Simulation summary

Within GLLB-SC, α-Ga2O3 is found to have a calculated band-gap energy of 4.4 eV. As measured, Ga2O3 (R-3c) has a band gap of 5.1 eV (α, corundum).
YInAlN3 [P3m1] was studied in PBE, where its bulk elastic modulus equals 176 GPa.
Within PBEsol, Pd1 Pt1 Te4 [C2/m] (biaxial ε_∥ = -0.8%, (001) plane) is found to have a distance from Pd to its farthest first-shell neighbor of 2.704 angstrom and an ε_zz (z normal to the (001) plane) of 0.825 %.
Within r²SCAN, Ge2 O8 Si1 Sn1 [P-1] (biaxial ε_∥ = -0.5%, (001) plane) is found to have an average electron effective mass of 0.29 m_e.
Mo1 Re3 S4 Te4 [R3m] was studied in PBE, where its calculated band-gap energy equals 0.0 eV.
Within LDA, a sheet of S6 Si1 Sn2 is found to have a calculated band-gap energy of 1.1 eV.
Within r²SCAN, Co2 P2 Sr1 [I4/mmm] is found to have a density of states N(E) averaged over approximately E_F ± 0.2 eV of 0.547 states/eV per atom, a DOS spin polarization near E_F of 31.75 % and a max. atomic spin moment m_s of 0.451 Bohr magnetons.
Within PBE+D3, InGa2N2Sb [P3m1] is found to have a lowest zone-center optical phonon frequency (negative if imaginary) of 33.26 1/cm.
As3 In4 P1 [Pmm2] (biaxial ε_∥ = -2.4%, (001) plane) was studied in PBEsol, where its V/N equals 27 Å³/atom.
Within r²SCAN, N2 Nb1 Ta1 [P3m1] (P = 10 GPa) is found to have a unit cell dimension a of 3.102 angstrom, a c of 18.10 angstrom, a density of 9.975 g cm⁻³, a mean NN distance of 1.952 angstrom, a shortest N–X distance (X in the first shell) of 1.942 angstrom and a distance from N to its farthest first-shell neighbor of 2.091 angstrom.
Within PBE, Al1 Co1 Cu1 [F-43m] is found to have a V/N of 14 Å³/atom.
Al2AsSb [C222] (-4.5% uniaxial strain along [100]) was studied in PET-OMat-S (machine-learned potential), where its V/N equals 26 Å³/atom.